r2SCAN meta-GGA predicts that ordered Sr0.25Ca0.75Zn2 (#156) has a lattice parameter a of 5.638 Å and a c-axis lattice parameter of 8.786 Å.

HSE06 hybrid DFT gives the Sb_Te defect in Fr2CdTe2 (#72) (1/12 substitution) a lattice parameter a of 8.143 Å, a lattice parameter b of 15.77 Å, a c-axis lattice parameter of 7.557 Å, a mean distance between the dopant and its 2 nearest neighbours of 2.869 Å and a volume change per atom of 0.328 %.

GGA-PBEsol predicts that the Ta_Ti defect (14-fold site) in Ti3VCo4 (#123) (1/12 substitution) has a lattice parameter a of 2.935 Å, a c-axis lattice parameter of 11.65 Å, a mean distance between the dopant and its 14 nearest neighbours of 2.735 Å and a volume change per atom of 0.655 %.

r2SCAN meta-GGA predicts that Ga substituting for Ge in SnGeO4 (Cmmm) (1 in 8) has a lattice parameter a of 6.450 Å, a lattice parameter b of 6.550 Å, a c-axis lattice parameter of 3.051 Å, a mean distance between the dopant and its 6 nearest neighbours of 1.988 Å and a volume change per atom of 0.691 %.

HSE06 hybrid DFT gives the In_Si defect in orthorhombic Ba2SiO4 (1/4 substitution) a lattice parameter a of 7.592 Å, a lattice parameter b of 5.710 Å, a c-axis lattice parameter of 10.83 Å, a mean distance between the dopant and its 4 nearest neighbours of 2.040 Å and a volume change per atom of 4.631 %.

r2SCAN meta-GGA predicts that Mg3In2SnO8 (Cm) has a lattice parameter a of 17.31 Å, a lattice parameter b of 3.407 Å and a c-axis lattice parameter of 5.888 Å.

r2SCAN meta-GGA predicts that the Mg_Sn defect (next to 1 Ge and 3 Si) in SnGeSi4 (#156) (1/6 substitution) has a lattice parameter a of 3.970 Å, a c-axis lattice parameter of 19.92 Å, a mean distance between the dopant and its 4 nearest neighbours of 2.536 Å and a volume change per atom of -0.485 %.

r2SCAN meta-GGA gives Hf4Ir3Cu (#25) a lattice parameter a of 3.166 Å, a lattice parameter b of 4.389 Å and a c-axis lattice parameter of 10.18 Å.